First-principles data

1. amorphous SrZrO3/4H-SiC stack: r2SCAN with hybrid band edges (remark: a learned potential made the glass) hole injection barrier 2.76 eV
2. Ba on amorphous ZrO2: r2SCAN with HSE06 band edges (remark: a learned potential made the glass; doubtful) E_F − E_v at the interface 4.32 eV
3. amorphous Si0.6Al0.4O1.8/GaN stack: r2SCAN with hybrid band edges (remark: a learned potential made the glass) hole injection barrier 1.54 eV
4. LaTa/amorphous HfSiO4 gate stack: r2SCAN with HSE06 band edges (remark: a learned potential made the glass; doubtful) E_F − E_v at the interface 5.04 eV
5. amorphous Ca0.6Si0.4O1.02N0.25 on 4H-SiC: r2SCAN with hybrid band edges (remark: a learned potential made the glass) hole injection barrier 1.38 eV
6. Pd/amorphous ZrO2 gate stack: r2SCAN with HSE06 band edges (remark: a learned potential made the glass; doubtful) E_F − E_v at the interface 2.94 eV
7. Au (100)/CsPbCl3 (100) stack: r2SCAN+rVV10 with HSE06 band edges (remark: this method failed a lab check: a barrier's change between two metals on one substrate) E_F − E_v at the interface 0.346 eV
8. ReZr on amorphous SiO2: r2SCAN with HSE06 band edges (remark: a learned potential made the glass; doubtful) E_F − E_v at the interface 5.58 eV
9. Pt3Be/amorphous ZrO2 gate stack: r2SCAN with HSE06 band edges (remark: a learned potential made the glass; doubtful) E_F − E_v at the interface 2.95 eV
10. AgRu/amorphous HfO2 gate stack: r2SCAN with HSE06 band edges (remark: a learned potential made the glass; doubtful) E_F − E_v at the interface 3.82 eV
11. AuPd/amorphous Al2O3 gate stack: r2SCAN with HSE06 band edges (remark: a learned potential made the glass; doubtful) E_F − E_v at the interface 3.26 eV
12. BaLa/amorphous HfSiO4 gate stack: r2SCAN with HSE06 band edges (remark: a learned potential made the glass; doubtful) E_F − E_v at the interface 5.22 eV